Simulation summary

We ran r2SCAN on strontium at the bismuth position in Bi2O9Si3 in #176 (1-in-4 replacement) and found that its total spin moment per cell is 1 μB and its largest on-site spin moment is 0.165 μB.
When P substituting for O (site 5 of 5) in Lu2Si2O7 in P21/m (1 in 28) is calculated with TASK, the total spin moment per cell is 1 μB and the largest on-site spin moment is 0.368 μB.
When Cr substituting for Mn in MnPtNi2N in P4/mmm (1 in 8) is calculated with HISS (remark: doubtful), the total spin moment per cell is 7.843 μB.
When Se substituting for Sb (site 2 of 2) in B6P3AsSb2 in Cm (1 in 12) is calculated with r2SCAN (remark: doubtful), the total spin moment per cell is 0.112 μB and the largest on-site spin moment is 0.048 μB.
When a neutral aluminum vacancy in AlB6N7 in #5 (56 atoms/cell) is calculated with r2SCAN+D3(BJ), the total spin moment per cell is 3 μB and the largest on-site spin moment is 0.448 μB.
We ran LMBJ on rhodium at the silicon position in eulytine (Bi4O12Si3) (1-in-6 replacement) and found that its total spin moment per cell is 1 μB and its largest on-site spin moment is 0.645 μB.
When scandium at the titanium position (site 2 of 2) in O8Sr2Ti3 in #12 (1-in-6 replacement) is calculated with PBEsol (remark: doubtful: the moment doesn't fit the electron count, so bands are partly filled on this k-mesh), the total spin moment per cell is 0.641 μB and the largest on-site spin moment is 0.084 μB.
We ran LDA on rhenium at the indium position (site 1 of 2) in ε-InSe (dopant: Re, 25%) (remark: doubtful) and found that its total spin moment per cell is 0.242 μB and its largest on-site spin moment is 0.130 μB.
We ran r2SCAN+rVV10 on tellurium at the chlorine position in teepleite (BClH4Na2O4) (1-in-4 replacement) and found that its total spin moment per cell is 1 μB and its largest on-site spin moment is 0.363 μB.
When Sc substituting for Pb in α-PbO2 in Pbcn (1 in 8) is calculated with TASK, the total spin moment per cell is 1 μB and the largest on-site spin moment is 0.467 μB.
When a neutral nitrogen vacancy in Mg3MnN3 in #147 (42 atoms/cell) is calculated with PBEsol, the total spin moment per cell is 1 μB and the largest on-site spin moment is 1.510 μB.
We ran mTASK on sulfur at the chlorine position in CaCl2Cs2I2 in #139 (1-in-10 replacement) and found that its total spin moment per cell is 1 μB and its largest on-site spin moment is 0.535 μB.